Simulation summary

At the r2SCAN+rVV10 level, the (001) surface of AlSb2Se2Cl4 (space group P-1) (slab: large) shows an E_ads of CO (this calculation's functional) of -0.19 eV. At the r2SCAN level, the (100) face of RbHfF₅ (space group #64) shows an E_ads of CO (this calculation's functional) of -0.15 eV. According to r2SCAN+rVV10, the (110) face of In₂GeI₈ (space group #12) has an E_ads of CO (this calculation's functional) of -0.121 eV and an adsorbate bond length d(CO) of 1.127 angstrom. At the r2SCAN+rVV10 level, the (001) face of GdInBr₆ (space group #5) shows an E_ads of CO (this calculation's functional) of -0.088 eV and an adsorbate bond length d(CO) of 1.127 angstrom. According to r2SCAN+rVV10, the (010) face of TlIn₂I₃ (space group #63) has an E_ads of CO (this calculation's functional) of -0.084 eV and an adsorbate bond length d(CO) of 1.127 angstrom. According to r2SCAN, the (100) surface of olivine-type Cd2GeO4 (space group Pnma) has an E_ads of CO (this calculation's functional) of -0.37 eV, an E_ads of H₂O (this calculation's functional) of -1.02 eV and an adsorption energy of CO relative to that of H₂O using the run's exchange-correlation functional of 0.65 eV. At the r2SCAN level, the (0001) surface of Rb2HfF6 (space group P-3m1) shows an E_ads of CO (this calculation's functional) of -0.142 eV and an adsorbate bond length d(CO) of 1.126 angstrom. According to r2SCAN+rVV10, the (100) face of GeSiS₄ (space group #82) (slab: large) has an E_ads of CO (this calculation's functional) of -0.89 eV. At the r2SCAN level, the (01-12) surface of PbMgF6 (space group R-3) shows an E_ads of CO (this calculation's functional) of -0.514 eV. According to r2SCAN+rVV10, Rb₂AgErCl₆ (space group #225) has an E_ads of CO (this calculation's functional) of -0.707 eV and an adsorbate bond length d(CO) of 1.129 angstrom. At the r2SCAN level, the (011̄2) face of 3R-CuRhO₂ shows an E_ads of CO (this calculation's functional) of -1.95 eV. At the r2SCAN level, the (110) face of pseudobrookite-type CoTi₂O₅ shows an E_ads of CO (this calculation's functional) of -0.80 eV, an E_ads of H₂O (this calculation's functional) of -0.84 eV and an adsorption energy of CO relative to that of H₂O using the run's exchange-correlation functional of 0.04 eV. According to r2SCAN+rVV10, the (111) face of K₂PdBr₄ (space group #123) has an E_ads of CO (this calculation's functional) of -0.232 eV and an adsorbate bond length d(CO) of 1.125 angstrom. According to r2SCAN+rVV10, the (001) face of Na₂AgGdBr₆ (space group #14) has an E_ads of CO (this calculation's functional) of -0.357 eV and an adsorbate bond length d(CO) of 1.123 angstrom.